Computed values

1. AcFePdH6 (space group #187): HSE calculated band-gap energy 0.00 eV
2. Rb2LiCrI6 (space group C2/m): HSE calculated band-gap energy 2.03 eV
3. LaTiO2N (space group #24): HSE calculated band-gap energy 2.29 eV
4. Ba3Mn2O6 (space group I4/mmm): HSE calculated band-gap energy 0.48 eV
5. K2MgPuSe4 (space group P2/m): HSE calculated band-gap energy 1.48 eV
6. BiGaV2O8 (space group #164): HSE calculated band-gap energy 3.97 eV
7. LaMg2Sb2 (space group I4/mmm): r²SCAN+rVV10 calculated band-gap energy 0.00 eV
8. Ba6RhPdAu (space group P-31c): r²SCAN calculated band-gap energy 0.00 eV
9. Ru2Si (space group #8): HSE calculated band-gap energy 0.00 eV
10. C12H9ClN2O4 (space group #2): HSE calculated band-gap energy 2.05 eV
11. Na2MgBr4 (space group #65): r²SCAN+rVV10 calculated band-gap energy 4.97 eV
12. AcPdSb (space group #194): r²SCAN+rVV10 calculated band-gap energy 0.00 eV